DFT results

| formula | space group | functional | bulk elastic modulus [GPa] |
|---|---|---|---|
| MnGa3 | P42/mnm | r2SCAN meta-GGA | 81 |
| AlGaIrRh | F$\bar{4}$3m | r2SCAN meta-GGA | 233 |